{"compound": "monoclinic Ag2TeS3", "space_group": "#9", "method": "phonons at Γ and the response to a field (r2SCAN+rVV10)", "AMSET input static dielectric constant ε0": 13.8, "effective polar phonon energy [meV]": 19}
{"compound": "ilmenite sodium metabismuthate", "method": "phonons at Γ and the response to a field (r2SCAN+rVV10)", "AMSET input static dielectric constant ε0": 9.4, "effective polar phonon energy [meV]": 54}
{"compound": "rhombohedral ZnGaPS", "space_group": "#160", "method": "phonons at Γ and the response to a field (r2SCAN+rVV10)", "AMSET input static dielectric constant ε0": 9.9, "effective polar phonon energy [meV]": 44}
{"compound": "Y4In4O11", "space_group": "P1", "method": "phonons at Γ and the response to a field (r2SCAN)", "AMSET input static dielectric constant ε0": 26.8, "effective polar phonon energy [meV]": 52}
{"compound": "tetragonal CdBe4Te5", "space_group": "#82", "system": "temperature: 900, bands: hse06, carriers: electrons, doping: 19", "method": "phonons at Γ and the response to a field (r2SCAN+rVV10)", "AMSET input static dielectric constant ε0": 8.9, "effective polar phonon energy [meV]": 35}
{"compound": "orthorhombic Cu2ZnSnS4 (copper zinc tin sulphide)", "space_group": "#31", "system": "temperature: 600, bands: hse06, carriers: holes, doping: 19", "method": "phonons at Γ and the response to a field (r2SCAN)", "AMSET input static dielectric constant ε0": 11.1, "effective polar phonon energy [meV]": 35}
{"compound": "monoclinic K2GeSe4", "space_group": "#14", "method": "phonons at Γ and the response to a field (r2SCAN+rVV10)", "AMSET input static dielectric constant ε0": 7.7, "effective polar phonon energy [meV]": 18}
{"compound": "orthorhombic Cs3NaS2", "space_group": "#72", "method": "phonons at Γ and the response to a field (r2SCAN+rVV10)", "AMSET input static dielectric constant ε0": 8.6, "effective polar phonon energy [meV]": 23}
{"compound": "orthorhombic Sn2SeS", "space_group": "#31", "system": "temperature: 600, bands: hse06, carriers: holes, doping: 19", "method": "phonons at Γ and the response to a field (r2SCAN+rVV10)", "AMSET input static dielectric constant ε0": 29.2, "effective polar phonon energy [meV]": 26}
{"compound": "trigonal ZrSe2 (zirconium(IV) selenide)", "space_group": "#164", "method": "phonons at Γ and the response to a field (r2SCAN+rVV10)", "AMSET input static dielectric constant ε0": 40.2, "effective polar phonon energy [meV]": 30}
{"compound": "monoclinic SrCa(O2)2", "space_group": "#5", "method": "phonons at Γ and the response to a field (r2SCAN)", "AMSET input static dielectric constant ε0": 8.3, "effective polar phonon energy [meV]": 52}
{"compound": "hexagonal Ga4Se3S", "space_group": "#186", "system": "temperature: 900, carriers: electrons, doping: 19", "method": "phonons at Γ and the response to a field (r2SCAN+rVV10)", "AMSET input static dielectric constant ε0": 8.7, "effective polar phonon energy [meV]": 34}
{"compound": "hexagonal K3P (tripotassium phosphide)", "space_group": "#194", "method": "phonons at Γ and the response to a field (r2SCAN+rVV10)", "AMSET input static dielectric constant ε0": 11.8, "effective polar phonon energy [meV]": 21}
{"compound": "GaAl4Sb5", "space_group": "I-4", "system": "temperature: 900, bands: hse06, carriers: holes, doping: 19", "method": "phonons at Γ and the response to a field (r2SCAN+rVV10)", "AMSET input static dielectric constant ε0": 12.2, "effective polar phonon energy [meV]": 36}
{"compound": "ZnIn2Se4", "space_group": "I-4", "method": "phonons at Γ and the response to a field (r2SCAN)", "AMSET input static dielectric constant ε0": 10.1, "effective polar phonon energy [meV]": 25}
{"compound": "InGa2Sb3", "space_group": "Cc", "method": "phonons at Γ and the response to a field (r2SCAN+rVV10)", "AMSET input static dielectric constant ε0": 17.1, "effective polar phonon energy [meV]": 25}
{"compound": "Ce3Pt3Sb4", "space_group": "I-43d", "system": "temperature: 600, carriers: electrons, doping: 19", "method": "phonons at Γ and the response to a field (r2SCAN+rVV10)", "AMSET input static dielectric constant ε0": 48.7, "effective polar phonon energy [meV]": 14}
{"compound": "cubic AcAs", "space_group": "#225", "method": "phonons at Γ and the response to a field (r2SCAN)", "AMSET input static dielectric constant ε0": 39.4, "effective polar phonon energy [meV]": 22}
{"compound": "tetragonal Ga2GeTe", "space_group": "#122", "system": "temperature: 600, bands: hse06, carriers: electrons, doping: 19", "method": "phonons at Γ and the response to a field (r2SCAN+rVV10)", "AMSET input static dielectric constant ε0": 16.1, "effective polar phonon energy [meV]": 23}
{"compound": "monoclinic Cd4GeSe6", "space_group": "#9", "method": "phonons at Γ and the response to a field (r2SCAN)", "AMSET input static dielectric constant ε0": 11.9, "effective polar phonon energy [meV]": 18}
{"compound": "CdIn2SnP4", "space_group": "I-42m", "system": "temperature: 300, bands: hse06, carriers: holes, doping: 19", "method": "phonons at Γ and the response to a field (r2SCAN+rVV10)", "AMSET input static dielectric constant ε0": 12.9, "effective polar phonon energy [meV]": 40}
{"compound": "orthorhombic BaV2O6 (barium metavanadate)", "space_group": "#60", "method": "phonons at Γ and the response to a field (r2SCAN)", "AMSET input static dielectric constant ε0": 21.3, "effective polar phonon energy [meV]": 54}
{"compound": "orthorhombic KAlSb4", "space_group": "#62", "system": "temperature: 600, bands: hse06, carriers: electrons, doping: 19", "method": "phonons at Γ and the response to a field (r2SCAN+rVV10)", "AMSET input static dielectric constant ε0": 13.0, "effective polar phonon energy [meV]": 17}
{"compound": "orthorhombic ScInS3", "space_group": "#36", "method": "phonons at Γ and the response to a field (r2SCAN)", "AMSET input static dielectric constant ε0": 11.9, "effective polar phonon energy [meV]": 40}